Simulation summary

Q: What does ωB97X-D3(BJ) give for gaseous TaCl4(OAc)⁻ (doublet, anion of: (acetato)tetrachlorotantalum)?
A: The zero-point energy is 1.539 eV.

Q: What does r2SCAN give for O-deficient site (V_O) with added H close to the a-SiO2/a-InGaZnO4 interface (1.3 Å from interface 1 on the amorphous InGaZnO4 side) (remark: one site in one model; a lower structure may be missing; the passivant doesn't stay bonded at the defect; includes a wider rearrangement of the stack; not checked against measurements)?
A: The binding energy (positive if bound) relative to interstitial H 6.0 Å into the amorphous InGaZnO4 (Fermi level at the VBM of amorphous InGaZnO4) is 0.06 eV, the binding energy (positive if bound) relative to interstitial H 6.0 Å into the amorphous InGaZnO4 (Fermi level at mid-gap of amorphous InGaZnO4) is 0.06 eV and the binding energy (positive if bound) relative to interstitial H 6.0 Å into the amorphous InGaZnO4 (Fermi level at the CBM of amorphous InGaZnO4) is 0.06 eV.

Q: What does ωB97X-D3(BJ) give for gaseous WCl2(OH) (name: dichloro(hydroxo)tungsten)?
A: The zero-point energy is 0.428 eV, the lowest harmonic wavenumber is 94 cm-1 and the highest harmonic wavenumber is 3828 cm-1.

Task: estimate the DD-PBE0 result for incorporated water (one molecule, as H2O or two hydroxyls) in amorphous In-Ga-Zn-O with [In]:[Ga]:[Zn] = 2:1:2 (at a site beside a void where it rests at charge 0 as two hydroxyls, with O bonded to Ga at 2.10 Å, Zn at 2.19 Å, In at 2.28 Å, and O bonded to Ga at 1.92 Å, Zn at 2.20 Å, In at 2.22 Å, Fermi level at the conduction band minimum, against water vapour) (remark: a learned potential made the glass; not checked against measurements, and a related check on crystals missed; without dispersion; one site in one model).
Answer: formation energy (charge 0) -0.32 eV

Task: estimate the r2SCAN+rVV10 result for the reaction HfCp(NMe2)3 → C11H22HfN3* + H* (by C-H scission; HfCp(NMe2)3 = (cyclopentadienyl)tris(dimethylamido)hafnium) at a full inhibitor layer of butyl(dimethylamino)dimethylsilane (bound by SiMe2(nBu)(NMe2) → SiC8H20N* + ½ H2; 1.3 per nm²) on bare Cu(111) surface (in-plane cell area 1.48 nm²).
Answer: Bader charge of the reacting Cu atom at the transition state -0.06 e, Bader charge of the reacting C atom at the transition state 0.55 e and Bader charge of the reacting H atom at the transition state -0.27 e

Q: What does HSE06 on r2SCAN+rVV10 geometries give for wurtzite Al0.917Mg0.042Hf0.042N, 180° domain wall, (11-20) wall plane (armchair inversion domain boundary, single random configuration of 240 sites) (remark: not checked against measurements)?
A: The wall energy is 263 mJ/m² and the mean barrier for the wall to move one step, held flat is 286 mJ/m².

Task: estimate the HSE06 on r2SCAN geometries result for an O atom (bonded to 1 In and 3 Zn at 2.05 to 2.11 Å) in a-InGaZnO4 obtained at a quenching rate of 270 K ps⁻¹ (no defects, quench #7) (remark: such values missed their lab check; a learned potential made the glass).
Answer: quadrupole coupling C_Q of ¹⁷O -4.10 MHz

Task: estimate the PBEsol ΔSCF on HSE06 geometries result for an Al atom (bonded to 3 O at 1.81 to 1.84 Å and 1 Hf at 2.90 Å; 1.6 Å from the defect's centre; 1.2 Å into the amorphous Al2O3 from the interface) at an O vacancy (charge 0; 0.5 Å into the amorphous Al2O3 from the interface) in a stack of amorphous HfO2 film on amorphous Al2O3 (remark: atoms' shifts narrowly missed their lab check; one small model of the interface; the frozen core made Al's shifts 12% off in test molecules).
Answer: core-level Al 2p binding-energy shift (relative to the mean line inside the amorphous Al2O3 without the defect) -1.29 eV, initial-state part of the Al 2p shift (relative to the mean line inside the amorphous Al2O3 without the defect) -0.59 eV and final-state (screening) part of the Al 2p shift (relative to the mean line inside the amorphous Al2O3 without the defect) -0.70 eV

Q: What does r2SCAN+rVV10 give for Mo(CO)6 adsorbed on a full inhibitor layer of 1,2,4-triazole (bound by triazole + OH* → C2H2N3* + H2O; 3.4 per nm²) on a-SiO2 with an OH site density of 4.1 sites/nm² (in-plane cell area 1.45 nm²) (remark: one patch of a glass that a learned potential made; the slab has a lower form)?
A: The shortest distance from the molecule's O to an inhibitor's H is 2.62 Å, the height of the precursor's Mo above the undisturbed layer's top heavy atom is 1.3 Å and the net Bader charge of the adsorbed molecule is -0.02 e.

Q: What does r2SCAN give for an O atom (bonded to 1 In and 2 Ga; 3.81 Å from the defect) at interstitial H (charge -1; as H on metal; nearest metals Ga at 1.5 Å, Ga at 2.6 Å, Ga at 2.9 Å, In at 2.9 Å and In at 3.3 Å) in amorphous In-Ga oxide (In:Ga = 2:1) (remark: such values missed their lab check; a learned potential made the glass; usually not the lowest form at this charge; includes a lasting rearrangement of the glass)?
A: The quadrupole coupling C_Q of ¹⁷O is 5.67 MHz and the field-gradient asymmetry η is 0.83.

Q: What does HSE06 on r2SCAN+rVV10 geometries give for monoclinic (P21/c) HfO2 with Ca on 3.12% of the cation sites and compensating vacancies on 1.56% of the O sites (clamped to the polar phase's (111) plane at -1% biaxial strain, in its own lowest orientation, one quasi-random Hf31CaO63 cell) (remark: not checked against measurements; the monoclinic phase is strongly distorted)?
A: The highest filled level relative to the polar Pca21 film's (aligned at the anions) is -0.01 eV and the lowest empty level relative to the polar Pca21 film's (aligned at the anions) is 0.21 eV.

Q: What does PBEsol give for an Al self-interstitial (Al_i) in Al3Os2 [I4/mmm, no. 139] (remark: not checked against measurements; uses lower magnetic states in which it wasn't relaxed)?
A: The effective formation energy (stoichiometric crystal at 300 °C) is 5.13 eV.

Task: estimate the rev-vdW-DF2 result for a 1,3-cyclohexadiene overlayer on ruthenium(0001) (1.59 nm² cell, chd: 1,3-cyclohexadiene).
Answer: work function (2.5 per nm²) 3.67 eV, mean Bader charge per adsorbate (2.5 per nm²) -0.48 e, work function (4.4 per nm²) 3.41 eV and mean Bader charge per adsorbate (4.4 per nm²) -0.36 e

Q: What does r2SCAN + a Boltzmann size-effect model give for Ru2B3 [P63/mmc] ((10-11) top surface, current along [-12-10], single crystal with fully diffuse surfaces) (remark: not checked against measurements; its bulk resistivity comes from a calculation that missed its lab check)?
A: The square-wire resistivity at 295 K (5 nm wide) is 18.1 μΩ cm, the square-wire resistivity at 295 K (10 nm wide) is 11.5 μΩ cm and the square-wire resistivity at 295 K (20 nm wide) is 8.01 μΩ cm.

Q: What does r2SCAN+rVV10 give for a substrate-free ZrO2 film with a thickness of 8 cation layers, cut parallel to the (111) plane of the polar Pca21 crystal (polar axis ∥ c, adsorbate-free) (remark: not checked against measurements)?
A: The mean bond length of O bound to 2 cations (at the polarization's positive face) is 2.01 Å, the mean Bader charge of O bound to 2 cations (at the polarization's positive face) is -1.27 e, the mean bond length of O bound to 3 cations (at the polarization's positive face) is 2.18 Å, the mean Bader charge of O bound to 3 cations (at the polarization's positive face) is -1.34 e, the mean bond length of O bound to 4 cations (at the polarization's positive face) is 2.23 Å and the mean Bader charge of O bound to 4 cations (at the polarization's positive face) is -1.37 e.

Q: What does r2SCAN on r2SCAN+rVV10 geometries give for a C atom (bonded to O and Co; one of 2 alike) of gaseous dicarbonyl(cyclopentadienyl)cobalt (CoCp(CO)2) (isolated molecular species)?
A: The Bader charge of C (ground state) is 0.96 e and the Bader charge of C (with the core hole, counting its charge) is 0.42 e.